DFT results

| Compound | Space group | Method | Result |
|---|---|---|---|
| F5 K2 Sc1 | C2/m | r2SCAN shifted to the HSE06 gap | n (λ = 589 nm, E at 45° to c) 1.43; refractive index n_b at 589 nm 1.44; refractive index for 589 nm light polarised at an angle of 16° to the a-axis 1.45 |
| Co1 Na2 O6 Pd2 | C2/m | r2SCAN+U shifted to the HSE06 gap | refractive index at 589 nm normal to the ab plane 2.34; refractive index n_b at 589 nm 2.93; real part of the refractive index for E ∥ a at 589 nm 2.96 |
| Ba1 F9 Rb3 Zn2 | P-3m1 | r2SCAN shifted to the HSE06 gap | n_o(589 nm) 1.48; c-axis refractive index at 589 nm 1.49 |
| Al1 K1 Mn3 O8 | Cm | r2SCAN+U shifted to the HSE06 gap | refractive index for 589 nm light polarised at an angle of 56° to the a-axis 2.36; n (λ = 589 nm, E at 11° to c) 2.44; refractive index n_b at 589 nm 2.52 |
| CsHgF4 | C2/c | r2SCAN shifted to the HSE06 gap | c-axis refractive index at 589 nm 1.78; refractive index n_b at 589 nm 1.84; n(589 nm) for E ⊥ bc 2.15 |
| Br4 Gd1 H2 Y1 | P-6m2 | r2SCAN+rVV10 shifted to the HSE06 gap | n_o(589 nm) 2.10; c-axis refractive index at 589 nm 2.02 |
| Bi2 I2 Se1 Te1 | Pm | r2SCAN shifted to the HSE06 gap with spin–orbit coupling | refractive index n_b at 589 nm 3.74; n (λ = 589 nm, E at 20° to c) 3.77; refractive index for 589 nm light polarised at an angle of 21° to the a-axis 3.90 |
| Ni1 O6 Sr3 Tl1 | C2/c | r2SCAN+U shifted to the HSE06 gap | n (λ = 589 nm, E at 10° to c) 2.09; refractive index n_b at 589 nm 2.19; refractive index for 589 nm light polarised at an angle of 11° to the a-axis 2.37 |
| C7H5ONS | P21 | r2SCAN+rVV10 shifted to the HSE06 gap | refractive index for 589 nm light polarised at an angle of 38° to the a-axis 1.57; refractive index n_b at 589 nm 1.94; n (λ = 589 nm, E at 36° to c) 2.36 |
| Ag1 Ca2 F6 | P42/mnm | r2SCAN shifted to the HSE06 gap | n_o(589 nm) 1.56; c-axis refractive index at 589 nm 1.54 |
| ordered CuGaSe0.5S1.5 | C2 | r2SCAN shifted to the HSE06 gap | refractive index at 589 nm nearly parallel to a* 2.93; n (λ = 589 nm, E at 7° to c) 2.97; refractive index n_b at 589 nm 3.00 |
| CrSnF4 | C2/c | r2SCAN+U shifted to the HSE06 gap | refractive index for 589 nm light polarised at an angle of 17° to the a-axis 1.79; refractive index n_b at 589 nm 1.79; n (λ = 589 nm, E at 55° to c) 1.81 |
| RbCmTe4 | P4/nbm | r2SCAN+rVV10 shifted to the HSE06 gap | n_o(589 nm) 4.33; c-axis refractive index at 589 nm 2.53 |
| copper oxyselenite-II | - | r2SCAN shifted to the HSE06 gap | n (λ = 589 nm, E at 19° to c) 2.08; refractive index n_b at 589 nm 2.10; refractive index for 589 nm light polarised at an angle of 19° to the a-axis 2.11 |
| Na4 O5 Se1 | P-1 | r2SCAN shifted to the HSE06 gap | n (λ = 589 nm, E at 27° to c) 1.68; index of refraction at 589 nm along a principal axis tilted 14° from b 1.68; refractive index for 589 nm light polarised at an angle of 37° to the a-axis 1.74 |
| Ba3 Bi1 O6 Sr1 | R-3 | r2SCAN shifted to the HSE06 gap | n_o(589 nm) 2.06; c-axis refractive index at 589 nm 2.13 |